* m-HfO2, hafnium-site calcium adjacent to a lithium interstitial, charge state 0, total spin 1/2, approximate point group C1: DD-PBE0 on HSE06 geometries (remark: this charge is never the stable one) total spin population on the Ca atoms 0.01 electrons, total spin population on the Hf atoms -0.03 electrons, total spin population on the Li atoms 0.00 electrons, total spin population on the O atoms 1.02 electrons